Q: What does DD-PBE0 on HSE06 geometries give for interstitial N in β-silicon nitride (charge 0, spin 1/2, about Cs symmetry, nucleus: N with 1 N at 1.31 Å and 2 Si at 1.68 to 1.83 Å, part of the defect and with the most spin)?
A: The ¹⁴N isotropic hyperfine coupling constant is 13.5 MHz, the dipolar hyperfine coupling T of ¹⁴N (A∥ = A_iso + 2T) is 24.1 MHz, the CQ(¹⁴N) is -3.70 MHz and the net spin within the atom's Voronoi cell is 0.459 electrons.